First-principles data

When monolayer h-BN on Al(110) is calculated with r2SCAN+rVV10 with HSE06 band edges, the n-type barrier height is 2.523 eV and the p-type barrier height is 3.098 eV.
We ran r2SCAN with HSE06 band edges on the ScPt₃/GaAs (100) contact (remark: this method failed its lab check) and found that its n-type barrier height is 0.23 eV and its p-type barrier height is 1.00 eV.
When NiSi(001)/Si(001) junction with Co replacing Ni at the interface (1.12·10¹⁴ at./cm²) is calculated with HSE06 (remark: an idealized interface; the same calculation in r2SCAN failed its lab check), the electron barrier height is 0.86 eV and the barrier height for hole injection from the contact is 0.29 eV.
We ran r2SCAN+rVV10 with HSE06 band edges on Ni₃Si (111) [Pm3̄m] on a SrHBr (001) [P4/nmm] substrate (remark: this method failed a lab check: a barrier's change between two metals on one substrate) and found that its n-type barrier height is 1.60 eV and its p-type barrier height is 3.17 eV.